Computed values

Crystal; Space group; Case; Functional; Remark; Classical capture barrier from the configuration-coordinate curves (electron capture at charge -2) [eV]; Marcus capture barrier (electron capture at charge -2) [eV]
monoclinic HfO2; P21/c; iridium on the hafnium site (Ir(Hf)), spin magnetic moments of 1 and 0 μB in charge states -2 and -3, respectively; r²SCAN; "one charge is never the lowest (negative U); such barriers missed their lab check, and real ones can be far lower"; 0.05; 0.06